Simulation summary

When a H interstitial defect neighboring substitutional Hf on the Al site (H_i–Hf_Al) in theta-Al2O3 (charge +1, spin 1/2, on the Al site with 6 O at a mean 1.93 Å, about Cs symmetry, nucleus: Al with 6 O at 1.88 to 2.00 Å, 4.75 Å from the atom with the most spin) is calculated with PBEsol on HSE06 geometries (remark: this charge is never the stable one; the isotropic part lacks core polarization), the isotropic component of the aluminum-27 hyperfine interaction is 28.0 MHz and the ²⁷Al anisotropic hyperfine constant b (A∥ = a + 2b) is 1.26 MHz.
When substitutional Si on the Al site neighboring substitutional C on the N site (SiAl–CN) in 2H-AlN (charge +1, spin 1/2, about Cs symmetry, nucleus: Al with 4 N at 1.88 to 1.93 Å, 4.81 Å from the atom with the most spin) is calculated with PBEsol on HSE06 geometries (remark: the isotropic part lacks core polarization), the isotropic component of the aluminum-27 hyperfine interaction is 2.65 MHz and the ²⁷Al anisotropic hyperfine constant b (A∥ = a + 2b) is 1.83 MHz.